Computed values

* GaP6N11 (space group Cm): r²SCAN electronic contribution to the dielectric constant from r2SCAN 4.70
* tetragonal Be3HgSe4 (space group I-42m): r²SCAN electronic contribution to the dielectric constant from r2SCAN 6.67
* orthorhombic Rb2NO2Br (space group Pbca): r²SCAN electronic contribution to the dielectric constant from r2SCAN 2.27
* tetragonal InAgTlLiS4 (space group I-4): r²SCAN electronic contribution to the dielectric constant from r2SCAN 6.43